DFT results

gas-phase reaction Si(NMe2)3(OH) → Si(NMe2)3 + OH by PBE0-D3(BJ) -> Si-O distance to the leaving ligand in the reactant 1.655 Å, total Wiberg-Mayer bond order to the leaving ligand 0.75, relaxed force constant of the bond that breaks 435 N/m, Bader charge on the leaving ligand in the reactant -0.83 e, electronic dissociation energy to unrelaxed fragments 552 kJ/mol